optB88-vdW//PBE0-D3(BJ) run on the gas-phase reaction Mo(acac)3 → Mo(acac)2(CH3) + CH3C(O)CHCO, acac: acetylacetonate (remark: the same calculation in ωB97M-V missed its lab check on main-group barriers; the saddle lies below the separated products; a bond opens before this saddle, over an unknown barrier) finished: activation enthalpy of an individual reaction step at 298 K = 220.4 kJ/mol
r2SCAN+rVV10 run on t-ZrO2:Zn (P42/nmc) with 3.12% Zn on the cation sublattice and 1.56% charge-compensating V_O on the O sublattice, unstressed, disorder represented by a single Zr31ZnO63 quasirandom cell finished: Q_Bader(Zn), mean = 1.36 e, Q_Bader(Zr), mean = 2.69 e, Q_Bader(O), mean = -1.35 e
r2SCAN+rVV10//rev-vdW-DF2 run on reaction Co(iPr-amd)* → Co* + iPr-amd* on Si-terminated CoSi2(111), iPr-amd: N,N'-diisopropylacetamidinate (remark: the same calculation in rev-vdW-DF2 missed its lab check; the saddle has no imaginary mode on a rigid slab) finished: E_a from the adsorbed reactant = 0.71 eV
HSE06 on r2SCAN geometries run on non-crystalline In2O3, In atom (bonded to 6 O at 2.09 to 2.53 Å), melt-quench model no. 1, without defects (remark: such values missed their lab check, which had only other elements; a learned potential made the glass) finished: ¹¹⁵In NQCC (C_Q) = -285 MHz
harmonic transition-state theory on optB88-vdW//rev-vdW-DF2 run on HCl* + O* → OH* + Cl* on the aluminum-terminated (110) surface of Al3Ti (remark: the same calculation in rev-vdW-DF2 missed its lab check on barriers; a lower minimum lies just before the saddle; no saddle was found on the path) finished: base-10 logarithm of the per-site forward rate constant in s⁻¹ at 200 °C and unit coverages = 13.0, base-10 logarithm of the per-site forward rate constant in s⁻¹ at 300 °C and unit coverages = 13.1, base-10 logarithm of the per-site forward rate constant in s⁻¹ at 400 °C and unit coverages = 13.0
DFT-PBEsol run on Y-Au compound Y3Au2 in P4/mbm, No. 127, r²SCAN geometry finished: a-axis ρ₀λ figure of merit in the constant-mean-free-path approximation = 24.7 ×10⁻¹⁶ Ω m², resistivity–mean free path product for transport along c, constant-λ approximation = 17.9 ×10⁻¹⁶ Ω m², constant-mean-free-path ρλ (harmonic mean over the three principal axes) = 21.9 ×10⁻¹⁶ Ω m²
RPBE ΔSCF on r2SCAN+rVV10 geometries run on bare TiN (100) substrate, surface Ti atom (bonded to 5 N, and to C of the adsorbate; level with the adsorbate-free surface's top heavy atom; one of 2 alike) beside intact adsorbed thiophene, at a coverage of 0.86/nm² (remark: its lab check passed, but had no case like this) finished: XPS chemical shift of Ti 2p3/2 from the substrate component = 0.20 eV
HSE06 on r2SCAN+rVV10 geometries run on wurtzite AlN, 180° domain wall, (11-20) wall plane, armchair inversion domain boundary, -2% biaxial strain perpendicular to the c axis (remark: not checked against measurements; small changes of the gap are unreliable) finished: theoretical electronic band gap (of a single domain, on the supercell's k-mesh) = 6.02 eV, theoretical electronic band gap (with the walls, on the supercell's k-mesh) = 5.92 eV, valence band edge relative to the single-domain value = 0.09 eV, conduction band minimum relative to that of a single domain = -0.01 eV